compound	system	method	remark	stable charge across the gap of Si0.75Ge0.25 [e]
SiO2 on pseudomorphic Si0.75Ge0.25(001) with the in-plane lattice constant of Si	Si dangling bond (backed by two Si and one Ge, a model of the Pb1 centre) with B in place of the Si near the interface, z = 1.0 Å into Si0.75Ge0.25, with z = 0 at interface 1	HSE06 hybrid DFT	one site in one model; shallow levels aren't counted	0.00